First-principles data

Q: What does B3LYP-D4/C-PCM with no outer waters give for [Hg(CH<sub>2</sub>N<sub>5</sub>)(OH)(H<sub>2</sub>O)] in aqueous solution (T-shaped, singlet, ligand bound by 1 ring N; ligand, in any protonation state: 5-aminotetrazolate)?
A: The length of the bond between Hg and the ring N of the ligand is 2.041 angstrom, the Hg–OH bond length is 1.996 angstrom and the mercury–water bond length is 2.815 angstrom.